Simulation summary

C13H12F3N5 (space group P-1, No. 2) by r²SCAN+rVV10 => nearest neighbours (C–H) 1.08 Å, nearest neighbours (C–N) 1.32 Å, nearest neighbours (C–F) 1.35 Å, nearest neighbours (N–N) 1.35 Å, nearest neighbours (C–C) 1.38 Å